Simulation summary

Task: estimate the transition-state theory on rev-vdW-DF2//r2SCAN+rVV10 result for the reaction O-HfCl3* + HCOOH → O-HfCl2(O2CH)* + HCl (co-reactant's ligand exchange; following O-H* + HfCl4 → O-HfCl3* + HCl; the grafted Hf is bonded to one O and one OH of the surface) on α-cristobalite SiO2(101) with 4.9 single silanols per nm² (1.63 nm² cell) (remark: r2SCAN+rVV10 missed its lab check on barriers; the products lie above the transition state; the saddle may be that of another motion).
Answer: log10 of the rate constant of crossing the barrier in s⁻¹ (from the adsorbed state, 300 °C) 6.8 and log10 of the rate constant of crossing the barrier in s⁻¹ (from the adsorbed state, 400 °C) 7.7

Task: estimate the transition-state theory on RPBE//r2SCAN+rVV10 result for the reaction H* + H* → H2(g) (recombinative desorption) at the two atoms of one dimer (Si-H and Si-H) on otherwise Cl-covered Si(001)-2×1 (2.36 nm² cell) (remark: r2SCAN+rVV10 missed its lab check on barriers).
Answer: log10 of the rate constant of crossing the barrier in s⁻¹ (400 °C) -5.0, log10 of the rate constant of crossing the barrier in s⁻¹ (600 °C) -0.8, log10 of the rate constant of crossing the barrier in s⁻¹ (800 °C) 1.9 and log10 of the rate constant of crossing the barrier in s⁻¹ (1000 °C) 3.7

Q: What does transition-state theory on HSE06-D3(BJ)//r2SCAN+rVV10 give for the reaction Si2H6(g) + H* → SiH3* + SiH4(g) (exchange with a surface group; the molecule's Si atom gives one of its own H atoms to the leaving group, and takes the surface's) at a surface Ge atom next to Si on hydrogen-passivated silicon (001) surface with 2×1 periodicity (in-plane supercell area 2.36 nm²) (remark: not checked against measurements; a higher saddle may lie on the way)?
A: The log10 of the rate constant of crossing the barrier in s⁻¹ (from the adsorbed state, 800 °C) is 4.2 and the log10 of the rate constant of crossing the barrier in s⁻¹ (from the adsorbed state, 1000 °C) is 5.6.